DFT results

Formula & Case & Functional & Remark & Result \\
\hline
amorphous In-Zn oxide (In:Zn = 1:2) & O atom (bonded to 2 In and 2 Zn at 1.94 to 2.34 Å), defect-free, quenched sample 2 & DFT (r2SCAN) & such values missed their lab check; a learned potential made the glass; the sign means little, as η is near 1 & ¹⁷O quadrupole coupling C_Q (eQV_zz/h) -2.04 MHz; asymmetry parameter of the nuclear quadrupole interaction 0.92 \\
amorphous mixed oxide of indium, gallium and zinc in the atomic proportions 4:2:3 & O atom (bonded to 2 In and 1 Zn; 1.76 Å from the defect) at interstitial H (charge -1; as a hydroxyl; nearest metals Zn at 2.5 Å, Zn at 2.5 Å, In at 2.6 Å, In at 2.9 Å and In at 3.0 Å) & DFT (r2SCAN) & such values missed their lab check; a learned potential made the glass; it may ionize in a larger cell; metals trap two of the electrons, and in HSE06 such forms are almost never as stable as charge +1 & ¹⁷O quadrupole coupling C_Q (eQV_zz/h) 3.26 MHz; asymmetry parameter of the nuclear quadrupole interaction 0.34 \\
amorphous mixed oxide of indium, gallium and zinc in the atomic proportions 5:1:6 & O atom (bonded to 4 Zn at 1.93 to 2.10 Å), defect-free, quenched sample 1 & r2SCAN with semicore states & such values missed their lab check; a learned potential made the glass & ¹⁷O quadrupole coupling C_Q (eQV_zz/h) 1.24 MHz \\
non-crystalline InGaZnO$_4$ formed by cooling at 270 kelvin per picosecond & O atom (bonded to 1 In, 1 Ga and 1 Zn; 2.77 Å from the defect) at an O vacancy holding one H (charge +1; as H on metal; the missing O was bonded to 1 In, 1 Ga and 2 Zn; nearest metals Ga at 1.9 Å, Zn at 2.0 Å, In at 2.1 Å, Zn at 2.6 Å and Ga at 3.5 Å) & LAK on r2SCAN geometries & such values missed their lab check; a learned potential made the glass; the sign means little, as η is near 1 & ¹⁷O quadrupole coupling C_Q (eQV_zz/h) 4.20 MHz \\
amorphous In-Ga oxide (In:Ga = 2:1) & O atom (bonded to 2 In and 2 Ga at 1.90 to 2.33 Å), defect-free, quenched sample 2 & HSE06 on r2SCAN geometries & such values missed their lab check; a learned potential made the glass & ¹⁷O quadrupole coupling C_Q (eQV_zz/h) 2.37 MHz \\
amorphous mixed oxide of indium, gallium and zinc in the atomic proportions 1:3:2 & O atom (bonded to 2 In and 1 Ga; to 2 In, 1 Ga and 1 Zn without the defect; 3.05 Å from the defect) at interstitial H (charge +1; as a hydroxyl; nearest metals Ga at 2.5 Å, Ga at 2.6 Å, In at 2.9 Å, In at 3.3 Å and Zn at 3.5 Å) & HSE06 on r2SCAN geometries & such values missed their lab check; a learned potential made the glass & ¹⁷O quadrupole coupling C_Q (eQV_zz/h) 5.26 MHz \\
amorphous In-Ga-Zn oxide (In:Ga:Zn = 1:3:6) & O atom (bonded to 4 Zn; 2.95 Å from the defect) at an O vacancy holding one H (charge +1; as H on metal; the missing O was bonded to 1 Ga and 2 Zn; nearest metals Ga at 1.8 Å, Zn at 1.9 Å, Zn at 2.3 Å, Zn at 2.6 Å and Ga at 3.3 Å) & DFT (r2SCAN) & such values missed their lab check; a learned potential made the glass & ¹⁷O quadrupole coupling C_Q (eQV_zz/h) 2.39 MHz; asymmetry parameter of the nuclear quadrupole interaction 0.83 \\
amorphous In-Ga-O with In:Ga = 1:5 & O atom (bonded to 3 Ga; 2.38 Å from the defect) at interstitial H (charge -1; as H on metal; nearest metals Ga at 1.5 Å, Ga at 2.8 Å, Ga at 3.1 Å, Ga at 3.3 Å and In at 3.4 Å) & DFT (r2SCAN) & such values missed their lab check; a learned potential made the glass; usually not the lowest form at this charge & ¹⁷O quadrupole coupling C_Q (eQV_zz/h) 6.11 MHz; asymmetry parameter of the nuclear quadrupole interaction 0.23 \\